B2NAs [P-4m2] by optB86b-vdW -> E_f 0.0 eV atom⁻¹
TaWMo2 [F-43m] by PW91 (remark: doubtful: it includes the strain energy of another functional's geometry) -> E_f -0.1 eV atom⁻¹
LaIn3 [Pm-3m] by PET-OMAD-S (machine-learned potential) -> E_f -0.5 eV atom⁻¹; vs measured: formation enthalpy = -49.94 kcal/mol (AuCu3 type, 298 K, DTA)
InAl2NAs2 [I-4m2] by LDA (remark: doubtful: it includes the strain energy of another functional's geometry) -> E_f -0.5 eV atom⁻¹
PbZnSe2 [P-4m2] by PET-MAD-S 1.6 (machine-learned potential) -> E_f -0.6 eV atom⁻¹
Ga2NP [R3m] by PBEsol -> E_f -0.2 eV atom⁻¹
low quartz (SiO2) by PBEsol -> E_f -2.9 eV atom⁻¹; vs measured: formation enthalpy = -217.5 kcal/mol (α-quartz, rotating-bomb calorimetry)
Zn2SSe [P-6m2] by rSCAN (remark: doubtful: it includes the strain energy of another functional's geometry) -> E_f -0.6 eV atom⁻¹
K2MgI4 [I4/mmm] by r2SCAN -> E_f -1.6 eV atom⁻¹
AlB2N2P [I-4m2] by r²SCAN+rVV10 -> E_f -0.8 eV atom⁻¹
In2GaPAs2 [I-4m2] by PBEsol -> E_f -0.2 eV atom⁻¹
TaWMoRu [F-43m] by r2SCAN -> E_f -0.1 eV atom⁻¹